| Crystal | Symmetry | Method | Remark | ΔE_mix vs. P-3m1 Ba3Bi2 and P-3m1 Ca3Bi2 [meV per atom] |
|---|---|---|---|---|
| BaCa2Bi2 intermetallic | P-3m1 | WC | doubtful: it includes the strain energy of another functional's geometry | -42.28 |